DFT results

We ran one-shot HSE06 on r²SCAN+rVV10 orbitals and geometries on a free-standing (001) slab of polar orthorhombic (Pca21) HfO2 with 6 cation layers (polar c axis, 1×2 cell, 2 OH⁻ on the P+ face and 2 H⁺ on the P− face, 2 Dy_Hf + 1 V_O per 52 Å² cell, Dy in the outermost cation layer of the P+ face) (remark: the same calculation in r2SCAN+rVV10 missed its lab check; includes a lasting rearrangement of the host; the doped film is only metastable with the dopants in the middle) and found that its segregation energy from the film's middle (negative if favorable) is -0.097 eV per Dy.